DFT results

TiRhP in No. 189
functional: revTPSS
DOS within ~0.2 eV of EF: 0.530 states/eV per atom

L12 Pt3Ag in No. 221
functional: GGA-PBEsol
remark: doubtful
DOS within ~0.2 eV of EF: 0.915 states/eV per atom

LaPdNiZn in No. 160
functional: vdW-DF
DOS within ~0.2 eV of EF: 0.521 states/eV per atom
mean magnitude of the group velocity on the Fermi surface: 4.331 10⁵ m/s

MnPtNi4 in Cmmm, +0.75% uniaxial strain along [100]
functional: HSE
DOS within ~0.2 eV of EF: 0.291 states/eV per atom
spin polarisation in the vicinity of the Fermi level: -27.11 %
maximum site-projected spin moment: 4.173 Bohr magnetons
strain energy: 0.284 meV/atom
applied uniaxial stress (σ > 0 for tension): 0.934 GPa

BaAgZn2Ga in No. 44, pressure: 3 GPa
functional: HSEsol+SOC
DOS within ~0.2 eV of EF: 0.345 states/eV per atom

Ru7Ir in No. 42
functional: r²SCAN
DOS within ~0.2 eV of EF: 0.755 states/eV per atom

MnPd5 in No. 65
functional: r²SCAN
DOS within ~0.2 eV of EF: 0.746 states/eV per atom
spin polarisation in the vicinity of the Fermi level: -25.09 %
maximum site-projected spin moment: 4.264 Bohr magnetons

BaLaCu4 in No. 191
functional: SG4
remark: doubtful
DOS within ~0.2 eV of EF: 0.545 states/eV per atom

ZnAg3 in No. 221
functional: DFT-LDA
DOS within ~0.2 eV of EF: 0.276 states/eV per atom
mean magnitude of the group velocity on the Fermi surface: 12.22 10⁵ m/s

C11b Ti2Pd, -1.5% equibiaxial strain in (110)
functional: HSE
DOS within ~0.2 eV of EF: 0.442 states/eV per atom
mean magnitude of the group velocity on the Fermi surface: 5.811 10⁵ m/s
strain energy: 6.221 meV/atom
average in-plane normal stress (+ tensile, − compressive): -4.075 GPa

ZnCuAl in No. 40
functional: r2SCAN+SOC
DOS within ~0.2 eV of EF: 0.128 states/eV per atom

Cs2NaZnF6 in No. 225, pressure: 4 GPa
functional: AM05
remark: doubtful: the average over energy may be far from the value at the Fermi level itself, and can even change the other way
DOS within ~0.2 eV of EF: 0.927 states/eV per atom